First-principles data

formula & symmetry & system & method & remark & harmonic mean of the directional hole effective masses [m_e] \\
\hline
ZrTeS$_4$ & No. 10 & nanosheet, 2-layer stack & EV93 & doubtful & 0.195 \\